{"compound": "Bi2O11Sr6", "space_group": "P1", "method": "DFT (r2SCAN)", "bulk modulus B_0 [GPa]": 88}
{"compound": "InSi2Sr2", "space_group": "Cmmm", "method": "DFT (r2SCAN)", "mean atoms-in-molecules (AIM) basin volume for Sr [Å3]": 20.4, "mean atoms-in-molecules (AIM) basin volume for In [Å3]": 40.6, "mean atoms-in-molecules (AIM) basin volume for Si [Å3]": 27.6}
{"compound": "Mo5Pt4", "space_group": "I4/mmm", "method": "DFT (r2SCAN)", "ΔH_f [eV per atom]": -0.21}
{"compound": "Cu4ScY", "space_group": "Immm", "method": "DFT (r2SCAN)", "yttrium 4d density of states at the Fermi energy per eV per yttrium atom": 0.83, "scandium 3d density of states at the Fermi energy per eV per scandium atom": 1.00, "copper 3d density of states at the Fermi energy per eV per copper atom": 0.074}
{"compound": "La4FeRu3As4O4", "space_group": "P-4m2", "method": "DFT (r2SCAN)", "mean atoms-in-molecules (AIM) basin volume for La [Å3]": 19.5, "mean atoms-in-molecules (AIM) basin volume for Fe [Å3]": 13.0, "mean atoms-in-molecules (AIM) basin volume for Ru [Å3]": 18.5, "mean atoms-in-molecules (AIM) basin volume for As [Å3]": 22.6, "mean atoms-in-molecules (AIM) basin volume for O [Å3]": 13.4}
{"compound": "Ag3Bi2CsK2", "space_group": "R-3m", "method": "r2SCAN+rVV10", "B/G ratio": 1.78, "longitudinal sound velocity v_L [km/s]": 2.50, "shear sound velocity [km/s]": 1.42, "average sound velocity [km/s]": 1.58, "Debye temperature (Θ_D) [K]": 146, "minimal lattice thermal conductivity (k_min) [W/(m K)]": 0.29}
{"compound": "Co4TiZn", "space_group": "F-43m", "method": "DFT (r2SCAN)", "ε_1 at 633 nm": -5.0, "imaginary permittivity ε″ at 633 nm": 25}
{"compound": "CdCsF4K", "space_group": "I4mm", "method": "r2SCAN with spin–orbit coupling", "r2SCAN+SOC band gap [eV]": 4.75}
{"compound": "Au2PdSb2Sn2", "space_group": "C2/m", "method": "DFT (r2SCAN)", "mean atomic volume [Å^3/atom]": 23.3}
{"compound": "Cl6Rb4Sr", "space_group": "R-3c", "method": "r2SCAN with spin–orbit coupling", "valence-band spin splitting Δ_v [meV]": 0.00, "coefficient α of the SOC-induced valence-band spin splitting [eV Å]": 0.00, "conduction-electron spin splitting [meV]": 0.00, "spin-splitting strength α in the conduction band [eV Å]": 0.00}
{"compound": "In4Mg3Y2", "space_group": "Cmce", "method": "DFT (r2SCAN)", "interband contribution to ε_2 at 3 eV": 14, "interband contribution to ε_2 at 5 eV": 5.4}
{"compound": "C13H11BrN2O", "space_group": "P-1", "method": "r2SCAN+rVV10", "calculated direct band gap [eV]": 2.87}
{"compound": "CoCr3P6Te2O24", "space_group": "P1", "method": "r2SCAN+U", "cobalt electric field gradient (V_zz) [×10²¹ V/m²]": 6.22, "Co quadrupolar asymmetry parameter η_Q": 0.21, "magnitude of C_Q(Co) [MHz]": 63.1, "highest pure quadrupole resonance frequency of cobalt [MHz]": 13.5}
{"compound": "AsLa2", "space_group": "I4/mmm", "method": "r2SCAN+rVV10", "rigidity modulus [GPa]": 38.8, "Young's modulus E [GPa]": 96.6, "Poisson coefficient": 0.24, "calculated density [g cm⁻³]": 6.84, "inverse volume compressibility [GPa]": 62.4, "universal anisotropy": 0.13}
{"compound": "CoZr3S6", "space_group": "R-3", "method": "r2SCAN with spin–orbit coupling", "m_L(Co) with spins along the c direction [μ_B]": 0.081, "orbital magnetic moment of cobalt with spins along the a axis [μ_B]": 0.067}
{"compound": "CaSi4Y2Zn4", "space_group": "Immm", "method": "DFT (r2SCAN)", "ρλ figure of merit along the worst transport axis [×10⁻¹⁶ Ω m²]": 32.3}